Simulation summary

| Compound | Space group | Theory | Magnetic moment per atom [μ_B/atom] |
|---|---|---|---|
| GaGeAsS | P-6m2 | vdW-DF3-opt2 | 0.0 |